Computed values

(101) surface of α-cristobalite SiO2 with 4.9 Q³ silanols/nm², gain peak (mostly the umbrella of CH3 bonded to C) in the infrared difference spectrum (after less before, reacting groups only, field normal to the surface, 20 cm-1 line width) of the step O-SiMe3* + [AlMe2(OiPr)]2 → O-Al2Me3(OiPr)2* + SiMe4 (earlier: SiMe3(NMe2) binds at O-H and loses NMe2 as HNMe2), lateral cell size 1.6 nm² by r2SCAN+rVV10 (remark: not checked against measurements; the product may have lower forms) -> increase in infrared intensity per cell (equivalent single line of the same height) 16 km/mol
Si(110) surface with all other sites capped by H, gain peak (mostly the Ge-H stretch of GeH3 bonded to Si; the lower in wavenumber of 2 such) in the infrared difference spectrum (after less before, reacting groups only, field normal to the surface, 20 cm-1 line width) of the step Ge2H6(g) → GeH3* + GeH3* (at two top atoms that face each other across a trough (bare Si and bare Si)), lateral cell size 1.3 nm² by r2SCAN+rVV10 (remark: not checked against measurements; the product may have lower forms) -> increase in infrared intensity per cell (equivalent single line of the same height) 45 km/mol
H-terminated Ge(110) (one H per surface Ge atom), etch step H(g) → H (on the site's own Ge), with the surface's Ge-Ge parted (the first reaction of H• near the Ge-Ge chain bond of (*Ge)(*GeH)2GeH), periodic slab with a lateral area of 1.36 nm² by r2SCAN+rVV10 (remark: not checked against measurements) -> reaction energy ΔEr (product relative to isolated reactants) -1.01 eV
non-crystalline InGaZnO4 formed by cooling at 270 kelvin per picosecond, H atom (neighbours Ga at 1.68 Å (which has 2 O), Ga at 1.85 Å (4 O); nearest O at 2.33 and 2.52 Å) at an O vacancy with one H 2.7 Å away (charge -1; as H on metal; the missing O was bonded to 1 In, 1 Ga and 1 Zn; the metals nearest to the vacant site are In at 1.3 Å, Ga at 1.6 Å, Zn at 2.7 Å, In at 3.1 Å and Ga at 3.4 Å) by DFT-r2SCAN (remark: such values missed their lab check, which had only other elements; a learned potential made the glass; metals trap two of the electrons, and in HSE06 such forms are almost never as stable as charge +1) -> NQCC C_Q for ²H 0.069 MHz, asymmetry ηQ of the quadrupole coupling tensor 0.12
bare monoclinic HfO2(-111), reaction SiH3* → SiH2* + H* (further dissociation; following SiH3(NiPr2) → SiH3* + NiPr2*; the grafted Si is bonded to one O of the surface), 1.31 nm² cell by rev-vdW-DF2//r2SCAN+rVV10 (remark: not checked against measurements) -> ΔEr 0.74 eV, reaction energy (to the product, at the best site found) -0.14 eV
diamond (C), O–B defect pair (O_C–B_C), charge -2, spin 1/2, about C1 symmetry, nucleus: C with 4 C at 1.53 to 1.55 Å, 2.33 Å from the atom with the most spin, the lower in isotropic coupling's size of 2 such by DFT-HSE06 -> A_iso(¹³C) 41.5 MHz, ¹³C anisotropic hyperfine parameter b (A∥ = a + 2b) 3.40 MHz, Voronoi atomic spin population ρ 0.032 electrons, net s-electron spin within the atom's projector augmented-wave sphere 0.006 electrons, p contribution to the site's PAW-sphere spin magnetisation 0.016 electrons
GaP, Ni incorporated on the Ga sublattice, most favourable atomic arrangement for each defect charge by DD-r2SCAN (remark: not checked against measurements) -> P_min (q = -2, EF at VBM), lowest principal value of the elastic dipole tensor Pij (P > 0 for expansion) -6.1 eV, P2 (principal elastic dipole components ordered P1 ≤ P2 ≤ P3, positive = expansive), q = -2, EF = E_VBM -2.2 eV, maximum eigenvalue of the elastic dipole tensor Pij for q = -2 and EF = E_VBM (positive = expansive) -2.2 eV
shorted FeCAP made of (001)-oriented Pca21 HfO2 and Cu(111) electrodes, MFM stack with abrupt interfaces, single-domain FE of 8 cation layers, FCC copper strained to the FE lattice, P counted from nonpolar cubic fluorite by PBEsol with a finer k-mesh on r2SCAN+rVV10 geometries (remark: the same calculation in HSE06 missed its lab check; the electrode is strained by up to 5.3%) -> hole barrier Φh at the interface with positive bound polarization charge 1.75 eV
RuAl(110)/SiO2(0001) coincidence interface (α-quartz, O-terminated), Cl on Ru site, 1 solute per 1.26 nm², 10:6 surface unit cell match, twist angle 0°, SiO2 strain 1.1% and -1% by DFT-r2SCAN (remark: not checked against measurements; an idealized interface, with no sites tried inside the SiO2; the partner has distorted; the host has moments that may be an artifact; the interface was relaxed in a higher electronic state; the solute relaxes over 1 Å off that site) -> E_seg,min (from a substitutional site in bulk RuAl, negative if bound) -5.21 eV
surface reaction HCOOH(ads) → HCO(ads) + OH(ads) on C6H6-covered Mo(321) (1.2 C6H6 per nm²), simulation cell of 1.67 nm² in the surface plane by optB88-vdW//rev-vdW-DF2 (remark: the same calculation in rev-vdW-DF2 missed its lab check on clean surfaces' barriers; any barrier to entering the layer is left out) -> ETS − E(gas-phase reactant) -1.65 eV
atomic H adsorbed on Si-terminated NiSi2(111) precovered with 8.7 Cl per nm², 1.15 nm² cell by rev-vdW-DF2 (remark: the surface itself rearranges) -> shortest H-Si distance (adsorbate H, surface Si) 1.62 Å, shortest H-Ni distance (adsorbate H, surface Ni) 1.66 Å
4H-SiC (P63mc, No. 186), N–As defect pair (N_i–As_Si), 4H polytype, charge +1, C1 symmetry, local vibrational mode: the 4th highest of 4, in a phonon gap by DFT-r2SCAN (remark: its lab check passed, but had no case like this) -> isotopic shift in harmonic frequency on replacing the defect's ¹⁴N with ¹⁵N -3.5 1/cm
gaseous Ir(NH2)F5 by ωB97M-V//ωB97X-D3(BJ) -> ground-state multiplicity 4
the gas-phase ligand exchange Cu(hfac)(cod) + BH3 → CuH(cod) + BH2OC(CF3)(CHC(CF3)(O)), cod: 1,5-cyclooctadiene, hfac: hexafluoroacetylacetonate by transition-state theory with Eckart tunneling on PBE0-D3(BJ)//ωB97X-D3(BJ) (remark: not checked against measurements) -> log₁₀ of the rate coefficient in cm³ molecule⁻¹ s⁻¹ at 100 °C in the high-pressure limit -24.7, log₁₀ of the rate coefficient in cm³ molecule⁻¹ s⁻¹ at 200 °C in the high-pressure limit -22.3, log₁₀ of the rate coefficient in cm³ molecule⁻¹ s⁻¹ at 300 °C in the high-pressure limit -20.8, log₁₀ of the rate coefficient in cm³ molecule⁻¹ s⁻¹ at 400 °C in the high-pressure limit -19.6
Rh–CH3C(O)CHC(CH2)O bond cleavage in Rh(CH3C(O)CHC(CH2)O)(C2H4)2*, yielding Rh(C2H4)2* and CH3C(O)CHC(CH2)O*, on Rh(100) by r2SCAN+rVV10//rev-vdW-DF2 (remark: the same calculation in rev-vdW-DF2 missed its lab check; the barrier may be too low, as DFT didn't follow the whole path; the saddle is mainly another motion than the bond's breaking) -> energy barrier for the surface reaction from the adsorbed initial state 0.51 eV
O adatom on Nb(110) by r2SCAN+rVV10 (remark: not checked against measurements) -> atomic adsorption energy with respect to the isolated atom (negative means binding) -7.979 eV
Ti (P63/mmc, No. 194), freestanding 1.27 nm thick membrane with (10-10) surface orientation, made, slab of 10 atomic layers cleaved to leave Ti 0.85 Å above the underlying plane on each face by RPBE on rescaled r2SCAN geometries (remark: not checked against measurements) -> energy per atom relative to the bulk crystal at 0 K 0.325 eV/atom, surface excess energy based on nominal area at 0 K 1.87 J m-2
SiBr2* dissociation to SiBr* and Br* on Mo/Si-terminated t-MoSi2(110) by r2SCAN+rVV10//rev-vdW-DF2 (remark: the same calculation in rev-vdW-DF2 missed its lab check) -> energy barrier for the surface reaction from the adsorbed initial state 0.38 eV, ETS − E(gas-phase reactant) -2.83 eV
interstitial hydrogen close to the interface of Al2O3 with the (0001) face of 4H-SiC, Al2O3/4H-SiC interface 2 (C face, (000-1)), 5.1 Å into the 4H-SiC, bonded to 1 C and 1 Si for q = +1, to 3 Si for q = -1 by TASK (remark: one site in one model; the same calculation in HSE06 missed its lab check) -> disproportionation energy U_eff for 2 D^q → D^(q+1) + D^(q−1), q = 0 -1.29 eV
amorphous indium gallium zinc oxide with an atomic ratio of In:Ga:Zn = 3:1:1, O atom (bonded to 1 In, 1 Ga and 1 Zn at 1.85 to 2.25 Å), quenched sample no. 7, free of defects by HSE06 on r2SCAN geometries (remark: such values missed their lab check; a learned potential made the glass) -> ¹⁷O QCC (C_Q) 2.11 MHz
AlN(0001) with a 3:4 ratio of adsorbed F to top-layer Al, intact adsorbed GaMe3, adsorption density 1.00 nm⁻² by r2SCAN on r2SCAN+rVV10 geometries (remark: the slab has an unscreened polarization field; at best metastable, as a reacted form is lower; a bond of the surface opens) -> adsorption-induced vacuum level shift ΔE_vac (relative to the surface without adsorbate) 0.13 eV
H-terminated Si(001)-(2×1) under −1.5% in-plane strain, neutral N atom on Si's site, 2.29 nm² slab cell by rev-vdW-DF2//r2SCAN+rVV10 (remark: r2SCAN+rVV10 missed its lab check) -> segregation energy from the ninth atomic layer to the top atomic layer, with that site's H released to the gas as ½ H2, negative if favourable -1.38 eV
Ru(0001), with a quarter layer of O in hcp hollows (2×2), Cl atom (bonded to Ge; one of 3 alike) of intact adsorbed GeCl4, coverage 0.99 per nm² by RPBE ΔSCF on r2SCAN+rVV10 geometries (remark: not checked against measurements; at best metastable, as a reacted form is lower) -> Cl 2p3/2 BE shift (after adding the work function of the surface without adsorbates, reference: Cl attached to Ge in GeCl4 vapor) -2.21 eV
rutile TiO2 with 2 Zn for Ti and 4 Ta for Ti in 12 formula units, lowest arrangement found, stress-free, space group Cmmm by DFT-PBEsol (remark: not checked against measurements) -> softest optical mode frequency at Γ (36 atoms per cell, LO-TO splitting not included) 31 1/cm, highest long-wavelength optical phonon frequency (36-atom cell, no longitudinal-transverse splitting) 855 1/cm
a regular Si-Si bond with added H and OH near the interface of SiO2 on Si0.5Ge0.5(001) strained to Si, 1.6 Å into the Si0.5Ge0.5 from interface 1 by DFT-HSE06 (remark: one site in one model; a lower structure may be missing; its depth differs with its charge; not checked against measurements) -> binding energy (positive if bound) relative to a free H atom and a free OH radical (charge 0 before and after) 5.32 eV, binding energy (positive if bound) relative to a free H atom and a free OH radical (Fermi level at the VBM of Si0.5Ge0.5) 5.32 eV, binding energy (positive if bound) relative to a free H atom and a free OH radical (Fermi level at mid-gap of Si0.5Ge0.5) 5.32 eV, binding energy (positive if bound) relative to a free H atom and a free OH radical (Fermi level at the CBM of Si0.5Ge0.5) 5.32 eV
reaction SiH3N(C(CH3)(NCH(CH3)2))(CH(CH3)2)* → iPr-amd* + SiH3* on Ni/Si-terminated NiSi(010) (axes b < a < c), iPr-amd: N,N'-diisopropylacetamidinate by optB88-vdW//rev-vdW-DF2 (remark: the same calculation in rev-vdW-DF2 missed its lab check; the surface itself rearranges; the barrier may be too low, as DFT didn't follow the whole path) -> ETS − E(gas-phase reactant) -1.23 eV
β-Si3N4(0001) surface with 6.0 NH2/nm² and 6.0 NH/nm², reaction N-H* + VO(OiPr)3 → N-VO(OiPr)2* + iPrOH (first ligand exchange), 1.50 nm² slab cell by rev-vdW-DF2//r2SCAN+rVV10 (remark: r2SCAN+rVV10 missed its lab check on barriers) -> ΔE‡ (from the adsorbed state) 1.14 eV, ETS − E(separated reactants) 0.32 eV, barrier for the back reaction of the adsorbed products 0.76 eV, effective energy barrier including the desorption step (largest climb from any state to any later state) 1.14 eV
amorphous indium gallium zinc oxide with an atomic ratio of In:Ga:Zn = 1:4:1, In atom (bonded to 6 O; 2.67 Å from the defect) at interstitial H (charge +1; as a hydroxyl; nearest metals Zn at 2.4 Å, Ga at 2.6 Å, In at 2.7 Å, Ga at 2.9 Å and Ga at 3.3 Å) by DFT-r2SCAN (remark: not checked against measurements; a learned potential made the glass; without the cell's charged background, about 0.2 eV higher per unit of positive charge; with the core hole its sign may differ) -> initial-state ΔBE(In 1s) vs. the In mean in the defect-free film -0.46 eV, initial-state chemical shift of the In 1s XPS binding energy from the same atom's defect-free value 0.02 eV
amorphous In-Zn oxide (In:Zn = 2:1), Zn atom (bonded to 5 O; to 4 O without the defect; 2.42 Å from the defect) at interstitial H (charge +1; as a hydroxyl; nearest metals Zn at 2.4 Å, In at 2.6 Å, In at 2.8 Å, In at 2.8 Å and In at 3.4 Å) by HSE06 on r2SCAN geometries (remark: such values missed their lab check; a learned potential made the glass; includes a lasting rearrangement of the glass) -> ⁶⁷Zn NMR quadrupolar coupling parameter C_Q 18.3 MHz
bare Cu2O(111), C atom (bonded to O and Mo; one of 4 alike) of intact adsorbed Mo(CO)6, coverage 0.81 per nm² by r2SCAN ΔSCF on r2SCAN+rVV10 geometries (remark: its lab check passed, but had no case like this; another termination may be more stable; the surface is metastable, as it has a lower form; partly dissociated, with a bond stretched by over 18%; includes a rearrangement of the slab; a bond of the surface opens; less sure, as electrons probably drifted into a level that the hole pulls down) -> C 1s binding energy (referenced to the vacuum level of the adsorbate-free surface, calibrated to one measured line) 291.84 eV
(100) face of bare copper, ordered monolayer of the phosphonic acid C11H23O3P (R-PO(OH)2 → RPO3H* + ½ H2, R = undec-10-enyl), coverage 4.51 molecules nm⁻², 2 per surface cell by rev-vdW-DF2 (remark: this kind of calculation missed its lab check; such changes were mostly too negative) -> coating-induced work function change -0.59 eV
hydroxylated (-111) surface of monoclinic ZrO2 with 4.5 bridging OH groups per nm², surface Zr atom (bonded to 6 O, and to O of the adsorbate; 1.5 Å below the adsorbate-free surface's top heavy atom) beside intact adsorbed tBuCOOH, adsorption density 0.75 nm⁻² by r2SCAN on r2SCAN+rVV10 geometries (remark: at best metastable, as a reacted form is lower) -> ground-state Bader charge of Zr 2.68 e, QTAIM charge of Zr in the presence of the core hole, including the hole's charge 2.75 e